DFT results

| Crystal | Space group | Case | Functional | Theoretical band-gap energy [eV] |
|---|---|---|---|---|
| tetragonal PtTa4 | I4/m | - | DFT-LDA | 0.00 |
| NbPd2Pt4 | - | (110)-oriented film, approximately 11 Å thick, indexed in the ordered unit cell, with Au on the outermost Pd sites | HSE | 0.00 |
| MnFeCo3NiPd2 | C2/m | - | PBEsol+DMFT | 0.00 |
| hexagonal Hf2N4NbZr | P-6m2 | - | GGA-PBEsol | 0.00 |
| CaPb2Te3 | - | (010)-oriented film, approximately 10 Å thick, with Sr on the outermost Ca sites | HSE | 1.51 |
| hexagonal Al2Cu3Ti | P6_3/mmc | - | GGA-PBEsol | 0.00 |
| Bi2Ni3Te2 | - | (001)-oriented film, approximately 12 Å thick, indexed in the ordered unit cell, with P on the outermost Bi sites | HSE | 0.00 |
| Ti2PtAl3 | P63/mmc | (10-10) surface, 4.5 Å film | HSE | 0.00 |
| Mg3Ir2RhIn3 | P-62m | (10-10) surface, 13.2 Å film | HISS | 0.00 |
| (100)-oriented orthorhombic CdFHO surface | Pmn2_1 | 12.1 Å thick film | HSE12s | 4.21 |
| (110)-oriented tetragonal HfP2Sc surface | I4_1/amd | 5.5 Å thick film | HISS | 0.00 |
| rhombohedral HHfISe | R3m | - | evGW0@r²SCAN | 3.01 |